Simulation summary

O-vacancy defect near the interface between SiO2 and Si(110) (5.5 Å into the amorphous SiO2 from interface 2, at a site bonded to 2 Si) was studied in r2SCAN (remark: one site in one model; shallow levels aren't counted), where its stable charge across the gap of Si equals 0.00 e.